Within hybrid DFT (HSE06), the V_O + 2H defect close to the Al2O3/Al0.25Ga0.75N(0001) interface (interface 1, Al0.25Ga0.75N (0001) (Ga face)/amorphous Al2O3, d = 0.8 Å into the Al2O3) (remark: one site in one model; a nearby site is lower; a lower state of another sort isn't counted; a lower structure may be missing; not checked against measurements) is found to have a binding energy (positive if bound) relative to 2 separate atoms of interstitial H 4.8 Å into the amorphous Al2O3 (Fermi level at mid-gap of Al0.25Ga0.75N) of -1.49 eV.